Computed values

Cr–As pair (neutral atoms, isolated), spin-polarized (unrestricted), lowest state found
functional: scalar-relativistic r2SCAN
expectation value of S² (1.2 Å apart): 8.78
expectation value of S² (1.3 Å apart): 8.78
expectation value of S² (1.4 Å apart): 3.81
expectation value of S² (1.5 Å apart): 3.84
expectation value of S² (1.6 Å apart): 3.91
expectation value of S² (1.8 Å apart): 4.22

an isolated pair of neutral V and Ga atoms, lowest electronic state found, classical scattering by the repulsive part of the potential, by centre-of-mass energy
functional: scalar-relativistic PBE0
remark: not checked against measurements
momentum-transfer cross section (at 100 eV): 3.60 Å²
momentum-transfer cross section (at 300 eV): 2.15 Å²
momentum-transfer cross section (at 1000 eV): 1.09 Å²
momentum-transfer cross section (at 3000 eV): 0.564 Å²

gaseous trimethoxy(methyl)silane (SiMe(OMe)3), C atom (bonded to 3 H and O; one of 3 alike), molecule in vacuo
functional: r2SCAN+rVV10
shortest bond length C-H: 1.09 Å
longest bond length C-H: 1.10 Å
bond length C-O: 1.42 Å

gaseous Pt(PMe3), name: (trimethylphosphine)platinum
functional: PBE0-D3(BJ)//ωB97X-D3(BJ)
remark: not checked against measurements
vertical ionization energy: 7.02 eV
adiabatic ionization energy: 6.82 eV

amorphous InGaZnO4 with a low mass density of 5.24 g cm⁻³, O atom (bonded to 2 Ga and 1 Zn; 3.43 Å from the defect) at an O vacancy (charge +2; the missing O was bonded to 1 Ga and 2 Zn; nearest metals Zn at 1.9 Å, Zn at 2.0 Å, Ga at 2.2 Å, Zn at 3.3 Å and Ga at 3.5 Å)
functional: LAK on r2SCAN geometries
remark: such values missed their lab check; a learned potential made the glass
quadrupole coupling C_Q of ¹⁷O: 3.77 MHz

OH-terminated m-HfO2(-111) (terminal OH: 2.3 nm⁻², bridging OH: 2.3 nm⁻²), F atom (bonded to C; one of 5 alike) of intact adsorbed hexafluoroacetylacetone (enol), at a coverage of 0.76/nm²
functional: HSE06 ΔSCF on r2SCAN+rVV10 geometries
remark: its lab check passed, but had no case like this; at best metastable, as a reacted form is lower; a bond of the surface opens
core-level F 1s binding energy (from the vacuum level of the adsorbate-free surface, calibrated to one measured line): 693.59 eV

gas-phase reaction TiEt → Ti + Et
functional: PBE0-D3(BJ)
remark: a ground state's spin is unsure
Ti-C distance to the leaving ligand in the reactant: 2.111 Å
total Wiberg-Mayer bond order to the leaving ligand: 0.83
relaxed force constant of the bond that breaks: 158 N/m
Bader charge on the leaving ligand in the reactant: -0.57 e
electronic dissociation energy to unrelaxed fragments: 257 kJ/mol

gas-phase ion-pair formation e⁻ + BMe2Cl → BMeCl⁺ + CH3⁻ + e⁻
functional: ωB97M-V//ωB97X-D3(BJ)
remark: not checked against measurements
thermochemical threshold energy at 0 K: 11.03 eV

gas-phase dissociative attachment (e + Sc(SH)3 → SH⁻ + Sc(SH)2)
functional: ωB97M-V//ωB97X-D3(BJ)
remark: not checked against measurements
thermochemical threshold energy at 0 K: 1.60 eV

diamond cubic Si (Fd-3m), In on Si's site next to interstitial Fe, charge +1, spin 2, about Cs symmetry, nucleus: Si with 3 Si at 2.34 to 2.38 Å, 1 Fe at 2.41 Å and 1 In at 2.65 Å, 2.41 Å from the atom with the most spin, mean of 2 alike
functional: DFT-HSE06
net spin on the atom (in its Voronoi cell): 0.136 electrons
net s spin on the atom (in its PAW sphere): 0.002 electrons
net p spin on the atom (in its PAW sphere): 0.052 electrons

the transition state of the gas-phase abstraction CuI + SiH3 → Cu + SiH3I, doublet path
functional: ωB97X-D3(BJ)
Cu-I distance (breaking bond): 2.56 Å
Cu-I Mayer bond order (breaking bond): 0.53
Si-I distance (forming bond): 2.64 Å
Si-I Mayer bond order (forming bond): 0.72

θ-copper dialuminide, single-crystalline, (110) top surface, I ∥ [001], specularity parameter p = 0 at all surfaces
functional: r2SCAN + a Boltzmann size-effect model
remark: not checked against measurements; its bulk resistivity comes from a calculation that missed its lab check
thin-film resistivity at 295 K (5 nm thick): 10.6 μΩ cm
thin-film resistivity at 295 K (10 nm thick): 8.34 μΩ cm
thin-film resistivity at 295 K (20 nm thick): 6.90 μΩ cm

amorphous ternary oxide containing gallium and zinc in a mole ratio of 1 to 2, Ga atom (bonded to 4 O; to 5 O without the defect; 2.09 Å from the defect) at an O vacancy (charge +2; the missing O was bonded to 1 Ga and 3 Zn; nearest metals Ga at 2.1 Å, Zn at 2.2 Å, Zn at 2.4 Å, Zn at 3.1 Å and Zn at 3.1 Å)
functional: DFT-r2SCAN
remark: not checked against measurements; a learned potential made the glass; without the cell's charged background, about 0.2 eV higher per unit of positive charge; with the core hole its sign may differ
initial-state Ga 1s binding-energy shift (relative to its element's mean in the defect-free film): 0.57 eV
initial-state Ga 1s binding-energy shift (relative to the same atom without the defect): 0.42 eV

dissociation of adsorbed SiIN(CH3)2 into adsorbed N(CH3)2 and SiI on the Si-terminated C54 TiSi2(111) surface
functional: harmonic transition-state theory on rev-vdW-DF2
remark: this method missed its lab check on barriers
log10 of the forward rate constant in s⁻¹ (200 °C): 7.4
log10 of the forward rate constant in s⁻¹ (300 °C): 8.3
log10 of the forward rate constant in s⁻¹ (400 °C): 9.0

amorphous SiO2 with 4.1 OH/nm², reaction O-H* + MoO2Cl2 → O-MoO2Cl* + HCl at a full inhibitor layer of CF3COOH (bound by CF3COOH + OH* → C2O2F3* + H2O; 3.4 per nm²), lateral cell area 1.45 nm², under 10 Pa of gas
functional: transition-state theory on optB88-vdW//r2SCAN+rVV10
remark: not checked against measurements; one patch of a glass that a learned potential made; the slab has a lower form; with estimated vibrations
log10 of the net rate per site in s⁻¹, ignoring competing reactions (250 °C): -9.4
log10 of the net rate per site in s⁻¹, ignoring competing reactions (400 °C): -7.6
log10 of the net rate per site in s⁻¹, ignoring competing reactions (550 °C): -6.3

interstitial H near the interface of Hf0.5Zr0.5O2/SiO2 on Si(001), 1.5 Å into the amorphous Hf0.5Zr0.5O2 from interface 3, the second interface of SiO2 with Hf0.5Zr0.5O2, bonded to 1 O at charge +1, bonded to 1 Hf at charge -1
functional: DFT-HSE06
remark: one site in one model; this method missed its lab check
transition level above valence band of Si (+1/-1): 0.82 eV
transition level below conduction band of Si (+1/-1): 0.30 eV
transition level above valence band of amorphous Hf0.5Zr0.5O2 (+1/-1): 4.09 eV
transition level below conduction band of amorphous Hf0.5Zr0.5O2 (+1/-1): 1.22 eV
transition level above valence band of amorphous SiO2 (+1/-1): 4.68 eV
transition level below conduction band of amorphous SiO2 (+1/-1): 2.79 eV

Co (0001), bare, reaction [C2H3O2]* + MoCl5 → Cl* + [C2H3O2]MoCl4* at a full inhibitor layer of acetic acid (bound by AcOH → C2H3O2* + ½ H2; 6.8 per nm²), less one molecule per cell,, lateral cell area 1.47 nm², under 10 Pa of gas
functional: transition-state theory on optB88-vdW//r2SCAN+rVV10
remark: not checked against measurements; from a constrained structure, not a true saddle; the adsorbed precursor is ionized, so this holds only at about one per cell; the rate leaves out the wait in a deeper state, so may be far too fast; the top may be a constrained point on the way into the layer; with estimated vibrations
log10 of the rate constant of the reaction from the adsorbed state in s⁻¹ (400 °C): 10.4

the gas-phase dissociative ionization e⁻ + TiCl2(NH2)2 → TiCl(NH2)2 + Cl⁺ + 2 e⁻
functional: ωB97M-V//ωB97X-D3(BJ)
remark: not checked against measurements
thermochemical threshold energy at 0 K: 17.06 eV

amorphous In-Zn oxide (In:Zn = 1:3), O atom (neighbours Zn at 1.94 Å (which has 3 O), Zn at 2.07 Å (4 O), In at 2.12 Å (5 O), In at 2.22 Å (6 O); 2.93 Å from the defect) at an O vacancy (charge +1; the missing O was bonded to 1 In and 3 Zn; nearest metals Zn at 1.8 Å, Zn at 2.0 Å, Zn at 2.4 Å, In at 2.6 Å and Zn at 3.1 Å)
functional: DFT-r2SCAN
remark: not checked against measurements; a learned potential made the glass; it may ionize in a larger cell; this form is never the stable one in HSE06
isotropic ¹⁷O hyperfine coupling: -43.0 MHz
principal ¹⁷O hyperfine value (smallest in size): -36.7 MHz
principal ¹⁷O hyperfine value (middle in size): -37.0 MHz
principal ¹⁷O hyperfine value (largest in size): -55.5 MHz

TiN(100) (bare) versus OH-terminated a-SiO2 at 4.1 per nm², initial uptake of tricarbonyl(trimethylenemethane)ruthenium after the inhibitor acetylacetone (enol) (100 Pa; a full layer wherever it stays), precursor partial pressure 10 Pa
functional: transition-state theory on optB88-vdW//r2SCAN+rVV10 (no better than guessing on published processes)
remark: r2SCAN+rVV10 missed its lab check on sticking probabilities; first steps on ideal surfaces, not a film's selectivity; one patch of a glass that a learned potential made; the reference surface relaxed to a lower form; the slab has a lower form; this approach missed its lab check on selectivity; uptake on TiN(100) may be too low
log10 of the uptake rate on TiN(100) over that on SiO2 (150 °C): -35.4

ZrO2 in the tetragonal P42/nmc structure with Mn replacing 6.25% of the cations, charge-balanced by vacancies on 3.12% of the O sites, fully relaxed Zr30Mn2O62 supercell, one special quasi-random structure
functional: DFT-PBEsol
remark: not checked against measurements
shortest edge of the pseudocubic cell: 5.072 Å
middle edge of the pseudocubic cell: 5.074 Å
longest edge of the pseudocubic cell: 5.153 Å

gas-phase ion-pair formation e⁻ + c-C4H2F4 → C4HF4⁺ (SMILES FC1(F)[C]=CC1(F)F) (rearranged) + H⁻ + e⁻, parent molecule: 3,3,4,4-tetrafluorocyclobutene
functional: PBE0-D3(BJ)//ωB97X-D3(BJ)
remark: not checked against measurements
thermochemical threshold energy at 0 K: 11.86 eV

m-zirconia, O-site vacancy neighboring an Al substitutional on Zr, charge +1, on the O site with 3 Zr at 2.05 to 2.16 Å, atom: Al with 5 O at 1.82 to 2.02 Å, part of the defect
functional: HSE06 ΔSCF on r2SCAN geometries
remark: such values missed their lab check, which had only other elements
core-level Al 2p binding-energy shift (relative to Al on Zr's site at charge -1): 0.36 eV

a-InGaZnO (In:Ga:Zn = 2:1:2), O atom (bonded to 2 In, 1 Ga and 1 Zn; 2.58 Å from the defect) at an O vacancy holding two H (charge 0; as two H on metals; the missing O was bonded to 1 In, 1 Ga and 2 Zn; nearest metals Zn at 2.0 Å, Zn at 2.0 Å, Ga at 2.5 Å, In at 2.8 Å and Zn at 3.1 Å)
functional: LAK on r2SCAN geometries
remark: such values missed their lab check; a learned potential made the glass; includes a lasting rearrangement of the glass
quadrupole coupling C_Q of ¹⁷O: 2.69 MHz